First-principles data

At the HSE level, a (100) film of HfTiC2 (about 10 Å thick ({110} on the underlying cubic axes), with Nb for the outermost Ti) shows a work function of 3.74 eV.
At the GGA-PBEsol level, the (100) facet of Mn₃Co₄Ga in I4/mmm, #139 (thickness t = 7.9 Å) shows a work function of 4.81 eV.
At the HSE level, the (110) facet of VMo₃ in Fm-3m, #225 (thickness t = 8.7 Å) shows a work function of 4.66 eV.
According to mBEEF, the (101) facet of MgSc₅Pt₄ in P4/mmm, #123 (thickness t = 9.8 Å) has a work function of 3.88 eV.
At the GGA-PBEsol level, a (010) film of Hf2ZrIn3 (about 13 Å thick ({110} on the underlying tetragonal axes), with Ga for the outermost In) shows a work function of 3.79 eV.
At the HSE level, the (010) facet of Ni₇In₃ in C2/m, #12 (thickness t = 3.8 Å) shows a work function of 4.38 eV.
According to GGA-PBEsol, the (100) facet of BaAg₂Sn₂ in I4/mmm, #139 (thickness t = 9.6 Å) has a work function of 3.80 eV.
At the r²SCAN level, the (100) surface of MgIrGe in P4/nmm (6.1 Å film) shows a work function of 4.38 eV.
According to GGA-PBEsol, the (100) facet of YCuSb₂ in P4/nmm, #129 (thickness t = 8.5 Å) has a work function of 4.19 eV.
According to GGA-PBEsol, a (0001) film of Mn2Ga2Si (about 10 Å thick (on the ordered crystal's own axes)) has a work function of 4.50 eV.
At the HSE level, the (100) facet of La₃AuAg₃ in Imm2, #44 (thickness t = 9.3 Å) shows a work function of 3.06 eV.
According to DFT-LDA, a (001)-oriented film of Ni₄Au₂Si₇ (thickness ~8 Å, Pt replacing the outermost Ni atoms) has a work function of 5.32 eV.